Simulation summary

crystal  symmetry  system  method  remark  result
non-crystalline Ga-Zn oxide of metal composition Ga:Zn = 2:1  -  O atom (bonded to 1 Ga and 2 Zn; 3.10 Å from the defect) at interstitial H (charge -1; as H on metal; nearest metals Ga at 1.6 Å, Zn at 2.1 Å, Zn at 2.8 Å, Ga at 2.9 Å and Zn at 3.5 Å)  r2SCAN meta-GGA  not checked against measurements; a learned potential made the glass; usually not the lowest form at this charge; includes a lasting rearrangement of the glass; without the cell's charged background, about 0.2 eV higher per unit of positive charge; with the core hole its sign may differ  initial-state O 1s core-level shift (CLS) from the mean O binding energy in the defect-free film -0.49 eV; change in the atom's initial-state O 1s binding energy on introducing the defect -0.07 eV
TMS-functionalized amorphous SiO2 with 2.1 O-TMS groups/nm² and 2.1 OH groups/nm²  -  etch step (*O)3Si(OSi(CH3)3) + HF(g) + H2O(g) → (*O)2SiF(OSi(CH3)3) + *OH + H2O(g) (HF breaking the Si-O back bond, with H2O as the proton's relay), at the Si that starts bonded to O at 1.59, O at 1.61, O at 1.65 and O at 1.65 Å, whose 1.61 Å bond breaks, 1.45 nm² cell  HSE06-D3(BJ)//r2SCAN+rVV10 with a CCSD(T) cluster correction  r2SCAN+rVV10 missed its lab check on barriers; a better way to the gas may need less; one patch of a glass that a learned potential made; one site of one small amorphous model; the saddle covers only part of the step  largest forward energy span between any two states of the reaction profile, including desorption 1.16 eV
AlCV2  P6_3/mmc  oxygen trapped by the vanadium vacancy, O next to 3 Al and 1 V  r2SCAN meta-GGA  -  shortest O-Al interatomic distance 1.80 Å; shortest O-V interatomic distance 2.09 Å; distance from O to the nearest occupied ideal Al lattice site 1.67 Å; separation between the oxygen atom and the closest vacant vanadium lattice site 2.2 Å
Al-doped ZnSe (F-43m, 6.9×10²⁰ cm⁻³, 3.12% of Zn sites substituted)  -  periodic array of neutral dopants, at the undoped r2SCAN lattice, no spin-orbit coupling  LAK on r2SCAN geometries  the same calculation in HSE06 missed its lab check; the sampled k-points may miss some valleys  Fermi level position with respect to the valence band edge (EF − Ev) 3.387 eV; doping-induced increase in optical bandgap 1.188 eV; m*e,opt 0.406 m_0; unscreened plasma frequency 1.53 eV
product complex for the gas-phase abstraction reaction Al(CH3)3 + O → Al(CH2)(CH3)2 + OH  -  triplet  r2SCAN-D4//ωB97X-D3(BJ)  not checked against measurements  298 K enthalpy referenced to the isolated reactants -267.6 kJ mol⁻¹
Al(CH3)3I adsorbed on Al/Cu-terminated η2-CuAl(001) (axes b < c < a)  -  -  rev-vdW-DF2  -  net QTAIM charge on the adsorbate -0.78 e; ΔΦ upon adsorption (1 adsorbate per 1.23 nm²) -0.04 eV; harmonic ν_max of the adsorbate 3100 1/cm
amorphous InGaZnO4 of low density (5.53 g/cm³)  -  random O atom, defect-free  r2SCAN with half a core hole  such values missed their lab check; a learned potential made the glass  arithmetic mean of the oxygen K-edge onsets of the 10 sites with bonds to 1 indium, 1 gallium and 1 zinc atoms (defined at 0.25 Mb, 1 eV spectral broadening, energy axis calibrated with the measured ZnO peak) 531.80 eV; arithmetic mean of the oxygen K-edge onsets of the 4 sites with bonds to 1 indium, 1 gallium and 2 zinc atoms (defined at 0.25 Mb, 1 eV spectral broadening, energy axis calibrated with the measured ZnO peak) 532.34 eV; normalized first moment of the O K-edge absorption spectrum over 528–548 eV (1 eV broadening, calibrated to the measured ZnO peak, 64-site average) 538.86 eV; O K-edge absorption centroid (528–548 eV, 1 eV broadening, calibrated to the measured ZnO peak, minimum over 64 sites) 538.25 eV; highest O K-edge XAS centroid among 64 sites (528–548 eV window, 1 eV broadening, aligned to the experimental peak of ZnO) 539.51 eV; 1-sigma spread of the intensity-weighted mean energy of the O K-edge absorption over 64 sites 0.29 eV
a single Mn adatom on monolayer MoTe2  -  -  r2SCAN+rVV10  -  minimum adatom–Te distance in the ground-state adsorption geometry 2.77 Å; height above the topmost atom of the clean surface at the most stable adsorption site 1.79 Å; Bader charge at the most stable site 0.61 e; adatom local spin magnetic moment, magnitude, by Hirshfeld analysis at the energetically most favorable site 5.28 Bohr magnetons
the aqueous cleavage of the B-O bond of [B(OH)F2-OSiH3]⁻ (a cluster model of borosilicate glass) by HF with H3O⁺  -  3 further explicit waters, etchant at 1 mol/L, its parts already together, dissociative path  PBE0-D3(BJ)/SMD//B3LYP-D4  this method missed its lab check  ΔGRC relative to isolated reactants (T = 25 °C) -14.2 kJ mol⁻¹; ΔG(separated reactants → product complex) at 25 °C -28.0 kJ mol⁻¹
Ta on Si sites of the (131) twin boundary in the C54 polymorph of TiSi2  -  2.74 solute atoms per nm², with a the shortest axis and c the longest  r2SCAN + Landauer transport  this method missed its lab check on pure metals' clean boundaries; may not be converged  increase in resistance-area product over the clean boundary 0.76 fΩ m²; specific resistance (resistance × area) 2.70 fΩ m²; average probability of electron reflection 62.7 %; area-normalized Landauer conductance 0.2323 ×10¹⁵ S/m²
C vacancy with added 3 H near the interface of nitrided SiO2 on the polar faces of 4H-SiC  -  3.8 Å into the 4H-SiC from interface 1, the Si face, (0001), of 4H-SiC against nitrided SiO2  HSE06 hybrid DFT  one site in one model  total spin magnetization in charge state +1 0.00 Bohr magnetons
unfunctionalized GaN(10-10)  -  ordered monolayer of the alcohol C18H38O (R-OH → RO* + H*, R = octadecyl, H* on a surface anion), 3.04 molecules per nm², 1 per cell  BEEF-vdW on rev-vdW-DF2 geometries  this kind of calculation missed its lab check; such changes were mostly too negative  coating-induced vacuum level shift without band bending -0.07 eV
clean (111) surface of iridium  -  band of the skeletal bend at N bonded to two C and two Ir (mixed with the skeletal bend at Ir bonded to 9 Ir and N; antisymmetric Ir-N stretch of N bonded to two C and two Ir; the 2nd highest in wavenumber of 3 such; one mode per cell) at the reacting site after the step Hf(NMe2)4 → Hf(NMe2)3* + NMe2*, 1.0 nm² cell  r2SCAN+rVV10  such values missed their lab check in r2SCAN+rVV10; the product may have lower forms  harmonic frequency ω 427 1/cm; harmonic frequency ω of the deuterated analog (D for H) 374 1/cm
gas-phase protonolysis CrO2Cl2 + CH3CH(CH3)OH → CrO2(CH3CH(CH3)O)Cl + HCl  -  -  transition-state theory with Eckart tunneling on ωB97M-V//ωB97X-D3(BJ)  this method missed its lab check on rates  log10(k∞/k_coll) at 100 °C -13.0; log10(k∞/k_coll) at 200 °C -11.6; log10(k∞/k_coll) at 300 °C -10.7; log10(k∞/k_coll) at 400 °C -10.0
4H-CSi  -  substitutional P impurity at the Si site complexed with a Si vacancy (PSi–VSi), on the hexagonal site of Si and the quasi-cubic site of Si, net spin 2 μB at charge -1 and 1 μB at charge -2  DD-r2SCAN  from an extrapolated curve; such barriers missed their lab check, and real ones can be far lower  classical activation energy for electron capture at charge -1, from the CC diagram 0.38 eV
SeZn  -  substitutional In impurity at the Zn site complexed with a substitutional Li impurity at the Zn site (InZn–LiZn), charge 0, Cs symmetry  RPBE at r2SCAN's lattice  -  average Li–Se bond length (4 bonds of the defect Li, 64-site supercell, single k-point) 2.424 Å
non-crystalline In-Zn oxide of metal composition In:Zn = 5:1  -  In atom (bonded to 5 O at 2.06 to 2.29 Å), defect-free, quenched sample 4  HSE06 on r2SCAN geometries  such values missed their lab check, which had only other elements; a learned potential made the glass  quadrupole coupling constant C_Q of ¹¹⁵In -216 MHz
amorphous 2:3:1 indium-gallium-zinc oxide  -  O atom (neighbours Ga at 1.82 Å (which has 4 O), Ga at 1.84 Å (4 O), Zn at 2.09 Å (5 O)), defect-free, quenched sample 5  r2SCAN ΔSCF  not checked against measurements; a learned potential made the glass  ΔBE(O 1s) relative to the O mean in the defect-free film 0.12 eV
AlAs  -  substitutional Mn impurity at the Al site (MnAl), in its lowest form at each charge  DD-r2SCAN  not checked against measurements  isotropic elastic dipole in charge state -1 with the Fermi level at the VBM (positive for lattice expansion) 2.7 eV
the reaction SiH2I2* → SiH2I* + I* on Co/Si-terminated CoSi(100) precovered with 8.5 Cl per nm²  -  1.17 nm² cell  rev-vdW-DF2  the saddle has no imaginary mode on a rigid slab; the surface itself rearranges; the layer rearranges into a higher form than its reference, and a lower one may exist; the barrier may be too low, as DFT didn't follow the whole path  transition-state I–Si bond length for the bond being broken 3.31 Å; net Bader charge of the adsorbate at the transition state 0.18 e; ZPE difference between transition state and initial state 0.01 eV
gas-phase dissociative ionization e⁻ + GaBr3(NCMe) → GaBr2(NCMe)⁺ + Br + 2 e⁻  -  NCMe: acetonitrile  CCSD(T)//ωB97X-D3(BJ)  not checked against measurements  0 K thermochemical threshold energy 9.99 eV
(110)-oriented InP with a clean surface  -  etch step CH3Cl(g) → CH3 (on 1 P) + Cl (on 1 In) (CH3Cl breaking its C-Cl bond), 1.47 nm² cell  r2SCAN+rVV10  not checked against measurements  ΔE‡ relative to the adsorbed state 0.54 eV; ETS − E_separated reactants -0.05 eV; barrier height for the reverse reaction 1.78 eV
hexagonal La2O3  P-3m1  Si on La's site next to interstitial H, charge +1, spin 1/2, about C1 symmetry, nucleus: La with 7 O at 2.32 to 2.86 Å, 3.79 Å from the atom with the most spin  r2SCAN on HSE06 geometries  this charge is never the stable one; probably depends on the cell's size  Voronoi spin population of the atom 0.119 electrons
gaseous CoH2F  -  name: fluorodihydridocobalt  binary-encounter-Bethe (BEB) theory on G0W0 levels//ωB97X-D3(BJ)  not checked against measurements; a ground state's spin is unsure; a species has a lower, rearranged form  total electron impact ionisation cross-section at 100 eV 6.16 Å²; total electron impact ionisation cross-section at 200 eV 5.67 Å²; total electron impact ionisation cross-section at 500 eV 3.87 Å²; total electron impact ionisation cross-section at 1000 eV 2.52 Å²
SiHI2 adsorbed on Si-terminated tetragonal WSi2(112) precovered with 6.4 Br per nm²  -  1.24 nm² cell  rev-vdW-DF2  the surface itself rearranges; the layer rearranges into a higher form than its reference, and a lower one may exist; the layer has a lower arrangement that the search missed  net QTAIM charge on the adsorbate -0.04 e; change in work function due to adsorption -0.13 eV; harmonic ν_max of the adsorbate 2106 1/cm
amorphous 1:3:2 indium-gallium-zinc oxide  -  O atom (of a hydroxyl; neighbours In at 2.09 Å (which has 5 O), In at 2.16 Å (6 O); H at 0.986 Å; 0.99 Å from the defect) at interstitial H (charge +1; as a hydroxyl; nearest metals Ga at 2.4 Å, In at 2.5 Å, In at 2.5 Å, Zn at 2.7 Å and Ga at 2.9 Å), 1 eV broadening, energy scale calibrated to ZnO's measured peak  r2SCAN with half a core hole  such values missed their lab check; a learned potential made the glass  O K-edge absorption onset at a cross section of 0.25 Mb 532.66 eV; O K-edge absorption centroid position in the 528–548 eV window 539.96 eV; O K-edge XAS peak position (1st of 3 peaks) 534.3 eV; energy of the 2nd of 3 maxima in the oxygen K-edge X-ray absorption spectrum 540.1 eV; O K-edge absorption peak energy (3rd of 3 peaks) 545.1 eV
amorphous 1:2:1 indium-gallium-zinc oxide  -  O atom (bonded to 1 In and 2 Ga; 2.12 Å from the defect) at interstitial H (charge +1; as a hydroxyl; nearest metals Ga at 2.4 Å, Zn at 2.6 Å, Ga at 2.7 Å, Ga at 3.3 Å and In at 3.4 Å)  r2SCAN meta-GGA  such values missed their lab check; a learned potential made the glass; the sign means little, as η is near 1  ¹⁷O quadrupolar coupling constant C_Q -3.90 MHz; asymmetry parameter of the nuclear quadrupole interaction 0.91
amorphous In-Ga-Zn oxide (In:Ga:Zn = 2:1:3)  -  O atom (bonded to 1 In and 2 Zn; 3.61 Å from the defect) at interstitial H (charge +1; as a hydroxyl; nearest metals Zn at 2.4 Å, Zn at 2.5 Å, Zn at 2.6 Å, Ga at 2.9 Å and Zn at 3.2 Å)  HSE06 on r2SCAN geometries  such values missed their lab check; a learned potential made the glass; includes a lasting rearrangement of the glass  ¹⁷O quadrupolar coupling constant C_Q -3.61 MHz
(0001)-oriented wurtzite Zn0.67Mg0.33O between shorted (110)-oriented tungsten electrodes  -  8 cation planes thick, ordered alloy with zigzag chains of the rarer cation, bcc W strained to fit the film, single domain  r2SCAN+rVV10  not checked against measurements; the electrode is strained by up to 5.7%; an interface reacted; carriers spilled into the film in r2SCAN+rVV10, so barriers and fields reflect a pinned band edge, not the interface  film-center-to-bulk ratio of out-of-plane polarization 102 %
amorphous 10:1:1 indium-gallium-zinc oxide  -  O atom (bonded to 4 In; 2.77 Å from the defect) at an O vacancy with one H 2.7 Å away (charge -1; as H on metal; the missing O was bonded to 3 In; the metals nearest to the vacant site are Ga at 1.6 Å, In at 2.1 Å, In at 2.1 Å, In at 2.2 Å and In at 3.9 Å)  HSE06 on r2SCAN geometries  such values missed their lab check; a learned potential made the glass; it may ionize in a larger cell; metals trap two of the electrons, and in HSE06 such forms are almost never as stable as charge +1  ¹⁷O quadrupolar coupling constant C_Q 1.99 MHz
clean (110)-oriented NiAl surface  -  W atom (bonded to 6 Cl, and to 2 Ni and 2 Al of the surface) of intact adsorbed WCl6, coverage 1.08 per nm²  PBEsol ΔSCF on r2SCAN+rVV10 geometries  its lab check passed, but had no case like this; partly dissociated, with a bond stretched by over 18%; may be in another magnetic state; its calibration, in a metal, may not carry over; at best metastable, as a reacted form is lower; less sure for a transition metal in a compound  W 4f7/2 binding energy (referenced to the Fermi level, calibrated to one measured line) 32.60 eV
dissociation of adsorbed SiHCH3 into adsorbed SiCH3 and H on Mo/Si-terminated tetragonal MoSi2(110)  -  -  harmonic transition-state theory on RPBE//rev-vdW-DF2  no saddle was found on the path  log10 kf(200 °C) in s⁻¹ 12.9; log10 kf(300 °C) in s⁻¹ 13.1; log10 kf(400 °C) in s⁻¹ 13.1; log10 of the reverse rate coefficient in s⁻¹ per surface site at 300 °C, for unit coverages of the reacting species 12.9